Calculated properties

Pnma Sr3SiO(100) on Pnma Sr3GeO(100) by r²SCAN+rVV10 with HSE06 band edges → valence band discontinuity ΔEv (positive if higher in Sr3SiO) -0.158 eV, conduction band discontinuity ΔEc (positive if higher in Sr3SiO) -0.132 eV
Au(111)/orthorhombic perovskite-type YAlO3(001) interface by r²SCAN+rVV10 (remark: this method failed a lab check: a work of adhesion's change between two substrates) → ideal work of separation 0.870 J/m^2, effective work of adhesion min(W_sep, 2γ_metal) 0.871 J/m^2, Young's contact angle 107 °
Fm-3m NaF(100) on I41/amd HfSiO4(110) by r²SCAN+rVV10 with HSE06 band edges → valence band discontinuity ΔEv (positive if higher in NaF) -0.0748 eV, conduction band discontinuity ΔEc (positive if higher in NaF) 1.47 eV
P6_3/mmc Ti2AlN(0001)/P6_3/mmc BN(0001) stack by r²SCAN+rVV10 → smallest cross-interface atomic separation 2.37 Å, interface dipole 2.04 eV
In on CdSe(10-10) by r²SCAN with HSE06 band edges (remark: this method failed a lab check: a barrier's change between two contacts on one III–V crystal; this method failed a lab check: a barrier's change between two nitrides or other such compounds on Si or Ge) → n-SBH -0.272 eV, p-SBH 1.69 eV
amorphous Mg0.5Si0.5O1.09N0.27 deposited on 4H-SiC by dielectric-dependent PBE0 (remark: a learned potential made the glass) → theoretical Eg (insulator) 6.35 eV
P6_3mc GaN(10-10)/Pnma YFeO3(110) stack by r²SCAN+rVV10 → ideal work of separation 1.94 J/m^2, smallest cross-interface atomic separation 1.88 Å, interface dipole 0.359 eV
Y/ZnS(110) by r2SCAN → areal energy density of the interface -4.98 J/m^2
P-3m1 MgBr2(0001)/R-3 NaBiO3(0001) by r²SCAN+rVV10 with HSE06 band edges → valence band discontinuity ΔEv (positive if higher in MgBr2) -0.568 eV, conduction band discontinuity ΔEc (positive if higher in MgBr2) 2.26 eV
Fm-3m SrF2(111)/P4/nmm NdOCl(001), fit 2 by r²SCAN+rVV10 with HSE06 band edges (remark: 4f levels left out) → valence band discontinuity ΔEv (positive if higher in SrF2) -1.43 eV, conduction band discontinuity ΔEc (positive if higher in SrF2) 1.71 eV
P4_2/mnm TiO2(101)/Pnma SnS(100), fit 2 by r²SCAN+rVV10 with HSE06 band edges → valence band discontinuity ΔEv (positive if higher in TiO2) -2.83 eV, conduction band discontinuity ΔEc (positive if higher in TiO2) -0.684 eV
Fm-3m Au(111)/R-3c InF3(0001) stack by r²SCAN+rVV10 (remark: this method failed a lab check: work of separation) → ideal work of separation 0.362 J/m^2
AgNbO3/NaSbO3 heterojunction, pseudomorphic on LSAT(001) by a dielectric-dependent hybrid + SOC (remark: this method failed a lab check: barrier for electrons) → conduction band discontinuity ΔEc (positive if higher in NaSbO3) -0.258 eV
P-3m1 MgBr2(0001)/R-3m NaErS2(0001) stack by r²SCAN+rVV10 → ideal work of separation 0.241 J/m^2, smallest cross-interface atomic separation 3.21 Å, interface dipole 0.226 eV
Fm-3m CaTe(100)/P6_3/m LaBr3(11-20) stack by r²SCAN+rVV10 → ideal work of separation 0.302 J/m^2, smallest cross-interface atomic separation 2.75 Å, interface dipole -0.527 eV
YGe/Ge(110) by r²SCAN with HSE06 band edges → n-SBH 0.517 eV, p-SBH 0.136 eV
rock-salt TiC, partner: Ru(0001), face: (1 1 0) by r²SCAN+rVV10 → interfacial adhesion work W_adh with Ru(0001) at the r²SCAN+rVV10 level 2.92 J/m^2, r2SCAN+rVV10 wetting ratio with Ru(0001) 0.45, Ru(0001) interface energy σ_int from r2SCAN+rVV10 3.48 J/m^2
P-3m1 MgBr2(0001) on R3m ZrCl2(0001), fit 2 by r²SCAN+rVV10 → ideal work of separation 0.196 J/m^2, smallest cross-interface atomic separation 3.48 Å, interface dipole 0.0437 eV
bilayer AlO(OH) by r²SCAN+rVV10 → W_sep 0.936 J/m^2, interlayer shear force constant per unit area 151 GPa/nm, interlayer gap d_gap (nucleus to nucleus) 0.522 Å
Fm-3m LiCl(100)/Pm-3m SrZrO3(100) stack by r²SCAN+rVV10 → ideal work of separation 0.856 J/m^2, smallest cross-interface atomic separation 1.83 Å, interface dipole 2.17 eV
P6/mmm BaAg5(10-10)/P6_3mc AlN(10-10) interface, fit 2 by r²SCAN+rVV10 with HSE06 band edges (remark: this method failed a lab check: a barrier's change between two metals on one substrate) → n-SBH 2.81 eV, p-SBH 2.83 eV
P4_12_12 SiO2(001)/I-42m Zr3GeO8(001) by r²SCAN+rVV10 with HSE06 band edges → valence band discontinuity ΔEv (positive if higher in SiO2) -0.857 eV, conduction band discontinuity ΔEc (positive if higher in SiO2) 0.983 eV
Ta/InAlAs2(001) by r2SCAN → areal energy density of the interface 0.266 J/m^2
Y2BiInTa2O12 in P2/c by r2SCAN → formation energy with respect to competing phases 22 meV atom⁻¹
P4/nmm SnO(001)/Pnma LaBO3(100) stack by r²SCAN+rVV10 → ideal work of separation 0.344 J/m^2, smallest cross-interface atomic separation 2.85 Å, interface dipole 0.410 eV
Re(0001)/scheelite-type HfGeO4(001) interface by r²SCAN+rVV10 (remark: this method failed a lab check: a work of adhesion's change between two substrates) → ideal work of separation 1.90 J/m^2, effective work of adhesion min(W_sep, 2γ_metal) 1.90 J/m^2, Young's contact angle 114 °
Fm-3m SrS(100)/P4_2/mmc PtS(101) stack by r²SCAN+rVV10 → ideal work of separation 0.804 J/m^2, smallest cross-interface atomic separation 2.39 Å, interface dipole -2.18 eV
VCr2C2 in Cmcm by PBEsol → enthalpy of formation -0.28 eV/atom
P4/nmm LaOF(100)/C2/m Ga2O3(100) stack by r²SCAN+rVV10 → ideal work of separation 1.03 J/m^2, smallest cross-interface atomic separation 1.91 Å, interface dipole -1.77 eV
Pm-3m TbMg(100)/Pm-3m KZnF3(100) stack by r²SCAN+rVV10 (remark: this method failed a lab check: work of separation) → ideal work of separation 5.19 J/m^2
Pnnm Pd2B(010)/Fm-3m MgO(100) stack by r²SCAN+rVV10 → smallest cross-interface atomic separation 2.37 Å, interface dipole 1.30 eV
Pm-3m SmRh(100) on F-43m BAs(100), fit 2 by r²SCAN+rVV10 → smallest cross-interface atomic separation 2.04 Å, interface dipole -0.606 eV